Q: What does r²SCAN, against HSE06's band edges give for the point defect Hᵢ in Ca₄SiN₄ [P2₁/c, No. 14]?
A: The trap depth of the deepest defect level, relative to the nearest band edge is 0.96 eV, the E_C − E_D is 0.96 eV and the energy of the defect's acceptor level (E_VBM = 0) is 1.50 eV.

Task: estimate the r²SCAN, against HSE06's band edges result for the point defect As_Se in PdSeO₄ (palladium(II) selenate) [C2/c, No. 15].
Answer: trap depth of the deepest defect level, relative to the nearest band edge 1.43 eV, E_C − E_D 3.31 eV and dopant acceptor ionisation energy (E_a − E_v) 1.43 eV

Q: What does r²SCAN, against HSE06's band edges give for the point defect Hᵢ in InAg₃F₆ [P2₁/c, No. 14]?
A: The trap depth of the deepest defect level, relative to the nearest band edge is 0.32 eV, the E_C − E_D is 0.32 eV and the energy of the defect's acceptor level (E_VBM = 0) is 2.42 eV.

Task: estimate the r²SCAN, against HSE06's band edges result for the point defect F_O in UO₂Cl₂ (uranyl dichloride) [Pnma, No. 62].
Answer: trap depth of the deepest defect level, relative to the nearest band edge 1.33 eV, donor charge transition level below the conduction-band edge 2.10 eV and energy of the defect's acceptor level (E_VBM = 0) 3.26 eV

Q: What does r²SCAN+rVV10, against HSE06's band edges give for interstitial H in Sr2BiI [R-3m]?
A: The trap depth of the deepest defect level, relative to the nearest band edge is 0.47 eV, the E_C − E_D is 1.09 eV and the energy of the defect's acceptor level (E_VBM = 0) is 0.47 eV.

Task: estimate the r²SCAN+rVV10, against HSE06's band edges result for the point defect Hᵢ in Sc₂CdSe₄ [Fd3̄m, No. 227].
Answer: trap depth of the deepest defect level, relative to the nearest band edge 0.04 eV, E_C − E_D 0.04 eV and H_i acceptor level above the VBM 1.31 eV

Q: What does r²SCAN+rVV10, against HSE06's band edges give for the point defect Te_I in ZrNa₂I₆ [R3̄, No. 148]?
A: The trap depth of the deepest defect level, relative to the nearest band edge is 1.26 eV, the E_C − E_D is 1.85 eV and the energy of the defect's acceptor level (E_VBM = 0) is 1.26 eV.

Q: What does r²SCAN+rVV10, against HSE06's band edges give for the point defect Hᵢ in Tl₂CO₃ (dithallium carbonate) [C2/m, No. 12]?
A: The trap depth of the deepest defect level, relative to the nearest band edge is 0.81 eV, the interstitial hydrogen donor depth E_C − E_D is 0.81 eV and the energy of the defect's acceptor level (E_VBM = 0) is 2.78 eV.

Task: estimate the r²SCAN+rVV10, against HSE06's band edges result for the point defect P_S in PbGeS₃ [P2₁/c, No. 14].
Answer: trap depth of the deepest defect level, relative to the nearest band edge 0.86 eV, E_C − E_D 2.70 eV and dopant acceptor ionisation energy (E_a − E_v) 0.86 eV

Task: estimate the r²SCAN, against HSE06's band edges result for the point defect Hᵢ in Mg₂Li₃SbTe₂ [P3m1, No. 156].
Answer: trap depth of the deepest defect level, relative to the nearest band edge 0.89 eV, E_C − E_D 1.45 eV and energy of the defect's acceptor level (E_VBM = 0) 0.89 eV

Task: estimate the r²SCAN+rVV10, against HSE06's band edges result for the point defect Hᵢ in Lu₂PbSe₄ [Pnma, No. 62].
Answer: trap depth of the deepest defect level, relative to the nearest band edge 0.96 eV, interstitial hydrogen donor depth E_C − E_D 0.96 eV, energy of the defect's acceptor level (E_VBM = 0) 1.39 eV and defect formation energy of the +1 hydrogen interstitial at the valence band edge with respect to gaseous H₂ 0.36 eV

Task: estimate the r²SCAN+rVV10, against HSE06's band edges result for the point defect Te_I in ThPbI₆ [P3̄1c, No. 163].
Answer: trap depth of the deepest defect level, relative to the nearest band edge 1.07 eV, E_C − E_D 2.17 eV and dopant acceptor ionisation energy (E_a − E_v) 1.07 eV

Q: What does r²SCAN, against HSE06's band edges give for the point defect Ge_As in Cs₂ThAs₂O₈ [I4₁/amd, No. 141]?
A: The trap depth of the deepest defect level, relative to the nearest band edge is 1.81 eV, the energy of the defect's acceptor level (E_VBM = 0) is 1.81 eV and the classical capture barrier is 0.72 eV.

Task: estimate the r²SCAN+rVV10, against HSE06's band edges result for the point defect Hᵢ in Zr₆CrI₁₂ [R3̄, No. 148].
Answer: trap depth of the deepest defect level, relative to the nearest band edge 0.57 eV, E_C − E_D 0.57 eV and H_i acceptor level above the VBM 1.56 eV